First-principles data

Within DFT (LDA), AlN:Zn,Zr (8.33 and 8.33 cat%, respectively), layered hexagonal structure with the layers fixed flat (clamped to the wurtzite phase's (0001) plane at -1% biaxial strain, one quasi-random Al40Zn4Zr4N48 cell) (remark: not checked against measurements) is found to have a unit-cell edge length a of 3.115 Å and a c of 4.546 Å. Within DFT-PBEsol, NaCl-type Al0.75Sc0.25N with calcium substituting for 4.17% of the cations and oxygen for 4.17% of the anions (stress-free, one quasi-random Al34Sc12Ca2N46O2 cell) (remark: not checked against measurements) is found to have a unit-cell edge length a of 4.207 Å.